{"formula": "amorphous SiO2 with 4.1 OH per nm²", "case": "reaction Ru(tmm)(CO)3 → Ru(tmm)(CO)2* + CO (Ru(tmm)(CO)3 = tricarbonyl(trimethylenemethane)ruthenium) at a full inhibitor layer of butanoic acid (bound by nPrCOOH + OH* → C4H7O2* + H2O; 3.4 per nm²), 1.45 nm² cell, gas at 10 Pa", "xc": "transition-state theory on HSE06-D3(BJ)//r2SCAN+rVV10", "remark": "not checked against measurements; an unconfirmed saddle; one patch of a glass that a learned potential made; the slab has a lower form; with estimated vibrations", "k_B T² d ln k/dT for the reaction from the adsorbed state at 250 °C [eV]": 2.04, "base-10 logarithm of the unimolecular rate constant from the adsorbed state in s⁻¹ at 250 °C": -7.8, "log k_b (base 10, backward reaction, s⁻¹) at 250 °C": 11.8, "log10 of the reactive sticking coefficient at 250 °C": -19.9}